| formula | space group | system | functional | remark | result |
|---|---|---|---|---|---|
| gaseous Al(OSiF(OSiH3)2)(CH3CH(CH3)O)(CH3) | - | - | ωB97X-D3(BJ) | - | dipole moment 4.69 D |
| CaSi$_2$ | R$\bar{3}$m, rhombohedral | Si vacancy (VSi), the 6c Si site whose nearest neighbor is Si at 2.38 Å | LAK + defect scattering theory | not checked against measurements | residual resistivity in the dilute limit (averaged over directions) 112 μΩ cm per at.% |
| pristine hexagonal La$_2$O$_3$(0001) | - | top La atom (originally bonded to 6 O) carrying 3 acac (the surface has 3 H on its O atoms), 1.20 nm² cell | r2SCAN+rVV10 | a state may be metastable; crowded by its periodic images | Bader charge of the La atom 2.14 e; total Bader charge of the ligands -2.57 e; outward displacement of the La atom 0.27 Å; length of the La atom's shortest bond to the surface 2.28 Å; number of the La atom's remaining bonds to the surface 4 |
| AlMe2Cl adsorbed on W(110), with half a layer of O in threefold hollows (2×1) | - | coverage 0.88 per nm², intact | rev-vdW-DF2 | not checked against measurements; at best metastable, as a reacted form is lower in r2SCAN+rVV10 | adsorption energy (against half a free [AlMe2Cl]2 molecule) -1.01 eV |
| polar orthorhombic (Pca21) HfO$_2$ with Ca on 3.12% of the cation sites and compensating vacancies on 1.56% of the O sites | - | (111) film at +1% biaxial strain, one quasi-random Hf31CaO63 cell, lowest unconstrained path found for polarization reversal in 32 formula units | HSE06 on r2SCAN+rVV10 geometries | not checked against measurements | switching barrier 53.8 meV per formula unit |
| PhEt adsorbed on Ru(0001) | - | PhEt: ethylbenzene | optB88-vdW//rev-vdW-DF2 | the same calculation in rev-vdW-DF2 missed its lab check on binding energies | harmonic free energy of adsorption at 10 Pa (200 °C) -1.06 eV; harmonic free energy of adsorption at 10 Pa (300 °C) -0.77 eV; harmonic free energy of adsorption at 10 Pa (400 °C) -0.49 eV |
| InP | F-43m | Mg on In's site at the intrinsic stacking fault on (111), charge -1 | HSE06 on r2SCAN geometries (VASP) | not checked against measurements; uncertain by about 0.005 eV from the potential step across the fault | segregation energy (on the site nearest the fault plane, negative if bound, from the side of the polar fault on which the guest's energy is lower) 0.010 eV; segregation energy (on the lowest site near the fault, negative if bound, from the side of the polar fault on which the guest's energy is lower) -0.005 eV |
| alpha-Al2O3 | R-3c | C on Al's site next to Ge on Al's site, charge +2, atom: Ge with 6 O at 1.87 to 1.93 Å, part of the defect | r2SCAN | - | Bader charge of Ge (ground state) 2.56 e |
| germanium dangling bond back-bonded to three oxygen atoms near the interface of GeO$_2$ with Ge(001) | - | 3.7 Å into the amorphous GeO2 from interface 2, total charge 0, reaction: Ge-H + HF → Ge-F + H2 | HSE06 + transition-state theory with a kT/h prefactor | one path at one site in one model; not checked against measurements | log10 of the zero-point-corrected forward rate per second (at 125 °C) -9.5; log10 of the zero-point-corrected forward rate per second (at 400 °C) -0.1; log10 of the zero-point-corrected reverse rate per second (at 125 °C) -11.0; log10 of the zero-point-corrected reverse rate per second (at 400 °C) -1.0 |
| gaseous Ti(O)H | - | name: hydridooxotitanium | binary-encounter-Bethe (BEB) theory on Hartree-Fock orbitals with an ωB97M-V threshold | not checked against measurements; its ionization threshold is unsure; Hartree-Fock's electronic state may differ from DFT's | total electron-impact ionization cross section at 70 eV 6.62 Å²; total electron-impact ionization cross section at 100 eV 6.40 Å²; total electron-impact ionization cross section at 200 eV 5.15 Å²; total electron-impact ionization cross section at 500 eV 3.10 Å²; total electron-impact ionization cross section at 1000 eV 1.90 Å² |
| gaseous SnCl3(OiPr)⁺ | - | doublet, cation of: trichloro(isopropoxo)tin | ωB97X-D3(BJ) | the ion is at best metastable | largest Cl-Sn-O angle 103 degrees |
| wurtzite AlN in which Be replaces 8.33% of the cations and O replaces 8.33% of the anions | - | stress-free, one quasi-random Al44Be4N44O4 cell, lowest unconstrained path found for polarization reversal in 48 formula units | r2SCAN | not checked against measurements | switching barrier 79.3 meV per formula unit |
| CH$_3$CH(CH$_3$)NCH$_2$(a) → CH$_3$CH(CH$_3$)NCH(a) + H(a) on NiAl(110)-Al/Ni | - | - | rev-vdW-DF2 | - | C-H distance in the transition state (breaking bond) 1.61 Å; magnitude of the transition state's imaginary frequency (rigid slab) 756 cm-1; net Bader charge on the adsorbate in the transition state -1.16 e; zero-point correction to the forward barrier -0.14 eV |
| unsupported (100) nanosheet comprising 6 cationic layers of orthorhombic Pca21-HfO$_2$ | - | polar axis c, at -1.5% biaxial strain, bare | one-shot HSE06 on r2SCAN+rVV10 orbitals and geometries | not checked against measurements; the k-mesh can miss a band edge | electron affinity (from the bulk band edge, mean of both faces) 2.64 eV |
| 4H-SiC(0001) slab with each top Si singly terminated by OH, after one-for-one replacement of OH with Cl to a coverage of 6.1 Cl/nm² | - | removal of one surface atom as SiCl(g), 0.98 nm² cell | rev-vdW-DF2//r2SCAN+rVV10 | not checked against measurements; an upper bound; on the hexagonally stacked one of this polytype's two terraces; the starting surface has a lower form | removal energy (at the easiest site found, with any ligands taken from the surface) 8.58 eV |
| amorphous In-Ga oxide (In:Ga = 1:2) | - | In atom (bonded to 5 O; 3.47 Å from the defect) at interstitial H (charge -1; as H on metal; nearest metals Ga at 1.5 Å, In at 3.0 Å, In at 3.0 Å, Ga at 3.1 Å and Ga at 3.2 Å) | r2SCAN | such values missed their lab check, which had only other elements; a learned potential made the glass; usually not the lowest form at this charge | quadrupole coupling C_Q of ¹¹⁵In -214 MHz; field-gradient asymmetry η 0.86 |
| polar orthorhombic (Pca21) ZrO$_2$ with Sc on 6.25% of the cation sites and compensating vacancies on 1.56% of the O sites | - | (001) film at +2% biaxial strain, one quasi-random Zr30Sc2O63 cell, uniform polarization reversal with the polar and spacer layers swapping roles | r2SCAN+rVV10 | this method missed its lab check; the path passes a structure below both polar states; real films switch at far lower fields | intrinsic coercive field from the path's steepest slope (forward) 27.8 MV/cm; intrinsic coercive field from the path's steepest slope (backward) 24.0 MV/cm |
| gas-phase dissociative electron attachment e⁻ + AsEt → As⁻ + C2H5 | - | - | PBE0-D3(BJ)//ωB97X-D3(BJ) | not checked against measurements | thermochemical threshold energy at 0 K 1.48 eV |
| charge-compensated Mg-doped tetragonal Hf$_{0.5}$Zr$_{0.5}$O$_2$ (P42/nmc) with Mg on 3.12% of cation sites and vacancies on 1.56% of O sites | - | clamped to the polar phase's (111) plane at +3% biaxial strain, in its own lowest orientation, one quasi-random Zr16Hf15MgO63 cell | PBEsol | not checked against measurements; the tetragonal cell is distorted, and is tetragonal only on average | theoretical band gap (counting any defect levels) 4.0 eV |
| ordered Sc$_{0.125}$Al$_{0.875}$N | Cm, monoclinic | substitutional Sb on the Sc site (SbSc), an ordered alloy | HSE06 | the host's gap may be too narrow | transition level above valence band (+2/0) 3.47 eV; transition level below conduction band (+2/0) 1.90 eV |
| bare TiN(100) slab | - | reaction Ru(chd)(CO)3 → C9H7O3Ru* + H* (by C-H scission, on the surface's metal atoms; Ru(chd)(CO)3 = tricarbonyl(1,3-cyclohexadiene)ruthenium), 1.16 nm² cell | r2SCAN+rVV10 | not checked against measurements | reaction energy (from the separated reactants to the adsorbed products, with the surface annealed) -1.18 eV |
| Σ41 (540)[001] symmetric tilt grain boundary in CsCl-type RuAl | - | - | PBEsol | not checked against measurements; a lower structure may exist; may depend on the cell's size | grain boundary energy 1.401 J/m² |
| tetragonal (P42/nmc) Hf0.5Zr0.5O2 with Ba on 3.12% of the cation sites and compensating vacancies on 1.56% of the O sites | - | clamped to the polar phase's (111) plane at -3% biaxial strain, in its own lowest orientation, one quasi-random Zr16Hf15BaO63 cell | PBEsol | the same calculation in r2SCAN+rVV10 missed its lab check; the tetragonal cell is distorted, and is tetragonal only on average | mean static permittivity (at fixed strain) 29.9; static permittivity normal to the film (at fixed strain, with its fourfold axis at about 55° to the film's normal) 35.5; lowest principal static permittivity (at fixed strain) 18.2; middle principal static permittivity (at fixed strain) 29.6; highest principal static permittivity (at fixed strain) 42.0 |
| 2×1 Si(001) surface (clean except at the reaction site) | - | loss peak (mostly the Si-H stretch of SiH bonded to Ge and two Si) in the infrared difference spectrum (after less before, reacting groups only, field normal to the surface, 20 cm-1 line width) of the step H* + H* → H2(g) (at the two atoms of one dimer (Si-H and Ge-H)), 2.4 nm² cell | r2SCAN+rVV10 | the product may have lower forms | harmonic wavenumber 2171 cm-1 |